Computed values

AlClI₂_ads → AlI₂_ads + Cl_ads on aluminum-terminated Ni₂Al₃(101̄1)
functional: r²SCAN+rVV10//rev-vdW-DF2
remark: the same calculation in rev-vdW-DF2 missed its lab check
activation barrier relative to the adsorbed reactant: 0.50 eV
apparent activation energy relative to the gas-phase reactant: -2.44 eV

reaction Co(iPr-dad)2* → Co(CH3CH(CH3)NCHCNCH(CH3)CH3)(iPr-dad)* + H* on Si-terminated CoSi2(111) precovered with 0.7 iPr-dad per nm², 1.49 nm² cell, iPr-dad: 1,4-diisopropyl-1,4-diazabutadiene
functional: rev-vdW-DF2
remark: this method missed its lab check on clean surfaces' barriers
activation barrier relative to the adsorbed reactant: 0.95 eV
difference in gas-referenced transition-state energy between the covered and clean surfaces (covered − clean): 0.39 eV

SiH₄* → SiH₃* + H* on acac-precovered Ru(101̄5) (1.8 acac/nm²), 1.69 nm² cell, acac: acetylacetonate
functional: rev-vdW-DF2
remark: this method missed its lab check on clean surfaces' barriers; an adsorbed state may be short-lived; it may split as it lands
activation barrier relative to the adsorbed reactant: 0.00 eV

AlClF_ads → AlF_ads + Cl_ads on aluminum-terminated NiAl(100)
functional: rev-vdW-DF2
remark: this method missed its lab check
activation barrier relative to the adsorbed reactant: 0.23 eV

the reaction HCOOH* → COOH* + H* on Ir(100)
functional: RPBE//rev-vdW-DF2
activation barrier relative to the adsorbed reactant: 0.53 eV
apparent activation energy relative to the gas-phase reactant: 0.33 eV

reaction Ti(N(CH3)2)2Cl2* → Ti(CH3NCH2)(N(CH3)2)Cl2* + H* on Si-terminated C54-TiSi2(111) precovered with 17.6 Ti per nm², supercell area of 1.36 nm²
functional: optB88-vdW//rev-vdW-DF2
remark: the same calculation in rev-vdW-DF2 missed its lab check on clean surfaces' barriers; the program warned about an electronic state; an adsorbed state may be short-lived; it may split as it lands
activation barrier relative to the adsorbed reactant: 0.53 eV

dissociation of cyclo[C(CO)CHCHCHCH]* into cyclo[CCHCHCHCH]* and CO* on Rh(100)
functional: r²SCAN+rVV10//rev-vdW-DF2
remark: the same calculation in rev-vdW-DF2 missed its lab check
activation barrier relative to the adsorbed reactant: 0.79 eV
apparent activation energy relative to the gas-phase reactant: -3.63 eV

the reaction CH3N* → CH2N* + H* on Al/Ru-terminated RuAl(110)
functional: r²SCAN+rVV10//rev-vdW-DF2
remark: the same calculation in rev-vdW-DF2 missed its lab check; the slab's lower magnetic state isn't used
activation barrier relative to the adsorbed reactant: 0.29 eV

the reaction CH3C(CH2)NCH2* → CH3C(CH2)NCH* + H* on Ni/Si-terminated NiSi(010) (axes b < a < c)
functional: r²SCAN+rVV10//rev-vdW-DF2
remark: the same calculation in rev-vdW-DF2 missed its lab check
activation barrier relative to the adsorbed reactant: 1.54 eV
apparent activation energy relative to the gas-phase reactant: -2.47 eV

the reaction SiH3N(CH3)2* → N(CH3)2* + SiH3* on Si-terminated tetragonal WSi2(112) precovered with 4.8 CH3 per nm², 1.24 nm² cell
functional: optB88-vdW//rev-vdW-DF2
remark: the same calculation in rev-vdW-DF2 missed its lab check on clean surfaces' barriers; the layer rearranges into a higher form than its reference, and a lower one may exist
activation barrier relative to the adsorbed reactant: 1.11 eV
apparent activation energy relative to the gas-phase reactant: 0.68 eV

the reaction (CH3)2NNH2* → N(CH3)2* + NH2* on Mo(110) precovered with 8.0 Cl per nm², 1.12 nm² cell
functional: r²SCAN+rVV10//rev-vdW-DF2
remark: the same calculation in rev-vdW-DF2 missed its lab check on clean surfaces' barriers; the layer rearranges into a higher form than its reference, and a lower one may exist; the barrier may be too high, as the path starts above the reactants' lowest state
activation barrier relative to the adsorbed reactant: 0.78 eV

CH₃CH₂CH₂CH₃* dissociating to CH₃CH₂CH₂CH₂* + H* on Al/Cu-terminated θ-CuAl₂(101)
functional: optB88-vdW//rev-vdW-DF2
remark: the same calculation in rev-vdW-DF2 missed its lab check
activation barrier relative to the adsorbed reactant: 1.65 eV
apparent activation energy relative to the gas-phase reactant: 1.22 eV

elementary step HfF₃* → HfF₂* + F* at the Hf/N-terminated (100) surface of HfN
functional: r²SCAN+rVV10//rev-vdW-DF2
remark: the same calculation in rev-vdW-DF2 missed its lab check
activation barrier relative to the adsorbed reactant: 1.08 eV

Mo(C₆H₆)₂* → Mo(C₆H₆)* + C₆H₆* on tetragonal MoSi₂(112) (Si-terminated) with 3.6 N(CH₃)₂/nm² preadsorbed, supercell area of 1.65 nm²
functional: r²SCAN+rVV10//rev-vdW-DF2
remark: the same calculation in rev-vdW-DF2 missed its lab check on clean surfaces' barriers; the barrier may be too high, as the path starts above the reactants' lowest state; only an estimate, as no saddle converged
activation barrier relative to the adsorbed reactant: 2.10 eV
apparent activation energy relative to the gas-phase reactant: 1.26 eV

SiHCl₃* → SiCl₃* + H* on the Si-terminated NiSi₂(111) surface with 7.8 CO/nm² preadsorbed, supercell area of 1.15 nm²
functional: rev-vdW-DF2
remark: this method missed its lab check on clean surfaces' barriers; the surface itself rearranges; the layer rearranges into a lower form than its reference; the layer has a lower arrangement that the search missed; counts from the reactant's rearranged layer; the top may be too high, as its layer is in a higher form than the reactant's; the layer is metastable; only an estimate, as no saddle converged
activation barrier relative to the adsorbed reactant: 1.74 eV

reaction Mo(N(CH3)2)3(NH)* → Mo(N(CH3)2)2(NH)* + N(CH3)2* on Mo/N-terminated β-Mo2N(001)
functional: optB88-vdW//rev-vdW-DF2
remark: the same calculation in rev-vdW-DF2 missed its lab check
activation barrier relative to the adsorbed reactant: 0.85 eV